First-principles data

rearranged form of amorphous HfO2 with F, then modified (O replaced by 2 F: 3.3 per nm²), recoil ejection of HfF5 from the surface, HfF5 (bridging ligands included) kicked normal to and out of the surface, 1 Hf-O, 1 Hf-F and 4 F-Hf bonds to the surface, Hf lying 2.21 Å below the top atom, 1.19 nm² lateral cell, 0 K by r2SCAN (remark: a learned potential made the glass) → mean partial charge from Bader analysis on the fluorine attached to it before momentum transfer -0.79 e, mean partial charge from Bader analysis on the hafnium attached to it before momentum transfer 2.72 e, mean partial charge from Bader analysis on the oxygen attached to it before momentum transfer -1.28 e
intact Si-O bond near the HfO2/SiO2/Si(110) interface, 1.0 Å into the amorphous SiO2 from interface 1, the upper (110) face of Si against SiO2, total charge 0, reaction: among the atoms of Si-O + H2, a step that breaks H-H and forms O-H and Si-H by HISS + transition-state theory with a kT/h prefactor (remark: one path at one site in one model; a more direct path may be much lower; may include a change elsewhere in the stack; the reactants have a lower arrangement; not checked against measurements) → log10 of the ZPE-corrected forward rate constant in s⁻¹ at 125 °C -7.9, log10 of the ZPE-corrected forward rate constant in s⁻¹ at 400 °C 0.8
pristine Ru(0001) slab, band of the bend of SiH bonded to three Ru (mixed with the antisymmetric stretch of H bonded to Ru and Si; symmetric stretch of H bonded to Ru and Si; the highest in wavenumber of 3 such; one mode per cell) at the reacting site before the step Cl* + SiH3* → SiH3Cl (earlier: SiH3Cl dissociates at its bond to Cl), A_cell = 1.0 nm² by r2SCAN+rVV10 (remark: such values missed their lab check in r2SCAN+rVV10) → harmonic vibrational wavenumber ν̃ 728 1/cm, harmonic wavenumber with deuterium substituted for hydrogen 526 1/cm
reaction Ir(MeCp)(chd)* → Ir(cyclo[C(CH2)CHCHCHCH])(chd)* + H* on Ir(111) precovered with 5.6 CO per nm², 1.61 nm² cell, chd: 1,3-cyclohexadiene by rev-vdW-DF2 (remark: this method missed its lab check on clean surfaces' barriers; it binds differently on the clean surface) → transition-state energy relative to that on the clean surface, both referenced to the gas phase 0.25 eV
one Ti atom on free-standing monolayer 1H-MoS2 with one S vacancy in the upper face, at 4% biaxial tension, at the transition state for passing through by r2SCAN+rVV10 → Δz from the sheet mid-plane (positive upward) 0.75 Å, Ti Bader charge 1.38 e, Hirshfeld-partitioned spin magnetization on Ti 0.22 μB, total spin magnetic moment 0.0 μB, shortest Ti–S distance d_min 2.40 Å, shortest Ti–Mo distance d_min 2.53 Å
adsorbed I atom on the Si-terminated (110) surface of Mo3Si carrying 11.8 preadsorbed Si per nm², lateral cell area: 1.35 nm² by rev-vdW-DF2 (remark: the surface itself rearranges) → closest I(ads)–Si(surf) contact 2.50 Å
the aqueous cleavage of the Sn-O bond of Sn(OH)3-OSn(OH)3 (a cluster model of SnO2) by HF2⁻, 4 further explicit waters, etchant at 1 mol/L, a path on which the metal first binds the new group by LC-ωPBE-D3(BJ)/SMD//B3LYP-D4 (remark: this method missed its lab check; includes the metal's uptake of water; the metal may hold too few waters; forms with a further bridge, which can be much lower, were left out) → ΔG of the product complex vs. separated reactants (25 °C) -136.8 kJ/mol
Ge–Si bond cleavage in Ge(OH)3-SiH3 (a cluster model of SiGe) by HF together with H3O⁺ in aqueous solution, with 3 extra waters treated explicitly, 1 mol L⁻¹ preassembled etchant, via an associative path other than the lowest path identified by ωB97M-V/C-PCM//B3LYP-D4 (remark: this method missed its lab check; ωB97M-V's barriers for Ge and SiGe are far above those from measured etch rates) → ΔG‡ at 25 °C (maximum rise in G from the reactants or any prior minimum) 231.3 kJ/mol
hydrolysis of SiF3–OSi(OSiH3)3 (a cluster mimicking SiO2) at the Si–O bond promoted by H3PO4(aq), 3 added explicit waters, c(etchant) = 1 mol/L, along the associative path by ωB97M-V/SMD//B3LYP-D4 (remark: this method missed its lab check) → gas-phase electronic contribution to the activation free energy at 25 °C -63.9 kJ/mol, solvation contribution to the Gibbs free energy of activation (implicit solvent, 25 °C) 24.4 kJ/mol, zero-point correction to the Gibbs free energy barrier at 25 °C 7.2 kJ/mol, thermal enthalpy contribution to the Gibbs free energy of activation at 25 °C -2.0 kJ/mol, entropic barrier −TΔS‡ at 25 °C 65.4 kJ/mol
otherwise clean Si(001)-2×1, strained by +3.0% in its plane, reaction SiH3* → SiH2* + H* (decomposition of an adsorbed fragment; the group's H moves to a surface Si atom that is two bonds from its site) at the two atoms of one dimer (Si-SiH3 and Si-H), 2.51 nm² cell by r2SCAN+rVV10 (remark: a bare dimer is flat rather than buckled in some state; on this stretched face a flat dimer may be lower) → TS distance between the H and Si atoms that become bonded 1.63 Å, TS bond length of the Si–H bond that is cleaved 2.03 Å, lower bound on the imaginary frequency of the transition state 836 1/cm
SiO2(101) (α-cristobalite, 4.9 single silanols/nm²), reaction O-Sn(tBu)(NMe2)2* + NH3 → O-Sn(tBu)(NH2)(NMe2)* + HNMe2 (co-reactant's ligand exchange; following O-H* + Sn(tBu)(NMe2)3 → O-Sn(tBu)(NMe2)2* + HNMe2; the grafted Sn is bonded to one O of the surface), lateral cell size 1.63 nm² by RPBE//r2SCAN+rVV10 (remark: r2SCAN+rVV10 missed its lab check on barriers; a lower path may exist) → energy barrier relative to the adsorbed reactants 1.12 eV, saddle-point energy relative to the reactant asymptote 0.81 eV, E(TS) − E(adsorbed products) 1.26 eV
Si replacing Al near the interface of an amorphous Al2O3 layer on amorphous InGaZn4O7, 5.2 Å into the amorphous Al2O3 from interface 1, at a site bonded to 4 O, Fermi level at the VBM of amorphous InGaZn4O7, against Si and fcc Al by r2SCAN (remark: one site in one model; not checked against measurements) → ΔEf, charge state +1 -0.45 eV
heavily zinc-doped BAs (F-43m, 2.3×10²¹ dopant atoms/cm³ on 6.25% of the boron sites), neutral dopants in a periodic supercell, undoped r2SCAN lattice parameters, without SOC by HSE06 on r2SCAN geometries (remark: not checked against measurements) → hole Fermi energy (Ev − EF) with the acceptors replaced by host atoms and their holes compensated by jellium 0.612 eV
La/W-codoped ZrO2 in the antipolar Pbca phase, 6.25 cation% La and 3.12 cation% W, σ = 0, single SQS configuration, Zr29La2WO64 by HSE06 on r2SCAN+rVV10 geometries (remark: not checked against measurements) → theoretical energy gap (counting any defect levels) 4.03 eV
Zn4SeS3 in P-43m, Ir substituting for Zn, ordered alloy by r2SCAN with HSE06 band edges (remark: spin-orbit coupling matters here, and is left out; less sure for a partly filled d or f shell; the host's gap may be too narrow) → (+2/+1) charge transition level above the VBM 0.45 eV, (+2/+1) charge transition level below the CBM 2.58 eV, (+1/0) charge transition level above the VBM 1.00 eV, (+1/0) charge transition level below the CBM 2.03 eV, (0/-1) charge transition level above the VBM 2.34 eV, (0/-1) charge transition level below the CBM 0.70 eV
oxidative attack of H2O2 on the Si–Si bond of SiH(SiH3)2–SiH3 (a cluster representing silicon) in water, with 2 extra explicit solvent waters and 1 molar etchant, an alternative (concerted oxidation) to the lowest-lying pathway found by DLPNO-CCSD(T)/CBS//B3LYP-D4 plus ωB97M-V/SMD solvation (remark: this method missed its lab check) → ΔG‡ at 25 °C (maximum rise in G from the reactants or any prior minimum) 139.1 kJ/mol
an extra Nb atom in amorphous WSi2, relaxed from the largest voids, mean over sites by r2SCAN (remark: this method missed its lab check; a learned potential made the glass; some hops end in hardly any well; other atoms move most in some hops; single hops understate the barrier to diffusion) → activation energy of the lowest-barrier elementary jump 1.52 eV, E_sol at the saddle point of the easiest hop, referenced to bulk Nb 0.72 eV
F-terminated m-ZrO2(-111) (18.0 F nm⁻²), reaction Zr(OCH3)* + 3 F* → Zr vacancy + ZrF3(OCH3)(g) at a top Zr atom (originally bonded to 6 F; already out on the surface, 6.4 Å from its lattice site), reconstructed surface, 1.33 nm² cell by r2SCAN+rVV10 (remark: not checked against measurements; includes a rearrangement of the surface; the surface has many rebuilt forms, and lower ones may exist; the surface is metastable, as it has a lower form) → energy change on desorption of the etch product 2.90 eV
wurtzite GaN in P63mc, Al on Ga's site next to Mg on Ga's site, charge 0, spin 1/2, about C1 symmetry, nucleus: Ga with 4 N at 1.90 to 1.96 Å, 1.9 Å from the atom with the most spin by r2SCAN on HSE06 geometries (remark: may not be the lowest state of this charge; not fully relaxed; the cell is far too small for this state) → ⁶⁹Ga quadrupole coupling constant -12.4 MHz, local spin population from Voronoi analysis -0.001 electrons
Ga-Zn-O in the amorphous phase (Ga:Zn at. ratio 2:1), Ga atom (neighbours O at 1.80, 1.82, 1.86 and 1.88 Å; nearest metal Zn at 2.72 Å; 4.77 Å from the defect) at an O vacancy holding one H (charge 0; as H on metal; the missing O was bonded to 2 Ga and 2 Zn; nearest metals Ga at 1.8 Å, Ga at 2.0 Å, Zn at 2.1 Å, Zn at 2.7 Å and Zn at 2.8 Å) by LAK on r2SCAN geometries (remark: not checked against measurements; a learned potential made the glass; the isotropic part lacks core polarization; this form is never the stable one in HSE06) → isotropic average Tr(A)/3 of the ⁶⁹Ga hyperfine tensor 56.2 MHz, smallest-magnitude principal value of the ⁶⁹Ga hyperfine tensor 54.2 MHz, principal value of A(⁶⁹Ga) with the second-largest magnitude 54.7 MHz, ⁶⁹Ga hyperfine coupling Azz (largest-magnitude principal value) 59.9 MHz
zinc-blende SiGe in F-43m, P on Ge's site next to interstitial O, an ordered alloy, charge +1, Cs symmetry, local vibrational mode: the highest of 7, mainly a stretch of Si-O by RPBE at r2SCAN's lattice → harmonic vibrational frequency (64-site supercell, single k-point) 978 1/cm
O vacancy with added NH near the interface of amorphous La2O3 on amorphous SiO2, in the amorphous La2O3, 0.5 Å away from interface 1 by HISS (remark: one site in one model; a metastable level in HSE06; the passivant doesn't stay bonded at the defect; includes a wider rearrangement of the stack; its depth differs with its charge; the same calculation in HSE06 missed its lab check) → (-1/-2) charge transition level above the VBM of amorphous La2O3 3.81 eV
bare tetragonal SrTiO3(001), SrO-ended, ordered monolayer of the sulfonic acid C4H10O3S (R-SO3H → RSO3* + H*, R = butyl, H* on a surface anion), 2.2 molecules per nm², 2 per cell by rev-vdW-DF2 (remark: not checked against measurements) → SAM formation energy per molecule vs the unfunctionalized surface and gas-phase precursor (negative if exothermic) -3.20 eV, area-normalized reaction energy with respect to the uncoated substrate and the vapor (negative values favorable) -7.0 eV/nm²
4H-silicon carbide, O–Ga defect pair (O_C–Ga_Si), 4H polytype, charge 0, spin 1/2, on the hexagonal site of Si and the quasi-cubic site of C, about C1 symmetry, nucleus: Si with 3 C at 1.85 Å, with the most spin by DD-PBE0 on HSE06 geometries (remark: the isotropic part lacks core polarization) → ²⁹Si isotropic hf coupling (Axx + Ayy + Azz)/3 -205 MHz, anisotropic ²⁹Si hyperfine constant b (A∥ = a + 2b) -53.0 MHz
Ge(111) covered by 1 ML H (one per top Ge atom), etch step (*Ge)GeCl3 + Cl(g) → *Ge• + GeCl4(g) (Cl• breaking the last Ge-Ge back bond), A = 1.25 nm² per surface cell by r2SCAN+rVV10 (remark: its electronic state is in doubt; without the halogen atom's spin-orbit coupling) → zero-point energy correction to the reaction energy, from separated reactants to separated products 0.01 eV
polar orthorhombic (Pca21) HfO2 with Y on 6.25% of the cation sites and compensating vacancies on 1.56% of the O sites, (001) layer under equibiaxial strain of +1%, one Hf30Y2O63 special quasi-random cell, domain-wall-free polarization reversal through the tetragonal phase by r2SCAN+rVV10 (remark: the tetragonal structure is no minimum here, so the path may pass by others) → volume per cation site (TS) 33.96 Å³, theoretical energy gap (at the transition state) 4.25 eV
the reaction PH3* → PH2* + H* on Si-terminated hexagonal MoSi2(10-11) by optB88-vdW//rev-vdW-DF2 (remark: not checked against measurements; the surface itself rearranges) → reaction energy at infinite separation of the adsorbed species -0.92 eV
ZB indium phosphide, H–N defect pair (H_i–N_P), charge 0, spin 1/2, about C3v symmetry, nucleus: P with 4 In at 2.55 Å, 2.55 Å from the atom with the most spin, mean of 3 alike by DD-PBE0 on HSE06 geometries (remark: the isotropic part lacks core polarization) → isotropic component of the phosphorus-31 hyperfine tensor 106 MHz, dipolar ³¹P hyperfine coupling T (A∥ = A_iso + 2T) 17.4 MHz
NbN (niobium nitride) in P-6m2, Cl interstitial defect, Cl on the N site with the host atom pushed off it, p(HCl) = p(H2) = 1 bar, assuming no compound formation by PBEsol on rescaled r2SCAN geometries (remark: not checked against measurements; the small cell strains the interstitial, raising its energy) → log10 of the chlorine solubility (atoms per host atom) at 100 °C -123.4, log10 of the chlorine solubility (atoms per host atom) at 400 °C -70.7, log10 of the chlorine solubility (atoms per host atom) at 800 °C -46.1
baddeleyite (zirconia), Mn substituting for Zr, charge 0, spin 3/2, about C1 symmetry, nucleus: Zr with 7 O at 2.04 to 2.26 Å, 3.12 Å from the atom with the most spin by HSE06 → local spin population from Voronoi analysis 0.003 electrons, Ns↑ − Ns↓ in the atom's PAW sphere 0.002 electrons, d-projected spin magnetization within the atom's PAW sphere 0.002 electrons
amorphous Al2O3/bixbyite In2O3(001) heterostructure containing a near-interface C_O center with extra H, site in bixbyite In2O3, depth 6.2 Å, origin at interface 1 by r2SCAN (remark: one site in one model; the passivant doesn't stay bonded at the defect; its depth differs with its charge; this method missed its lab check) → d(O-H), q = +7 0.978 Å, ν̃_harm(O-H), charge state +7 3494 1/cm, anharmonic ν̃(O–H) stretch, charge state +7 3259 1/cm, harmonic O-D bond-stretching wavenumber, charge state q = +7 2543 1/cm, anharmonic O-deuterium stretching vibrational frequency in the +7 charge state 2419 1/cm
interstitial H near the interface of amorphous SiO2 on monolayer MoS2, 0.4 Å into the monolayer MoS2 from interface 2, bonded to 1 O at charge +1, bonded to 1 S at charge -1 by TASK (remark: one site in one model; not converged with the cell's size; the same calculation in HSE06 missed its lab check) → thermodynamic charge transition level ε(0/-1) relative to the valence band maximum of monolayer MoS2 1.67 eV